We ran r2SCAN meta-GGA on CsRb2Au3Sb2 in R-3m and found that its elastic constant C33 is 40.88 GPa, its elastic constant C44 is 10.87 GPa, its Poisson's ratio (Hill average) is 0.301, its longitudinal speed of sound in a polycrystal is 2.115 km/s, its transverse speed of sound in a polycrystal is 1.128 km/s and its elastic Debye temperature is 115.1 K.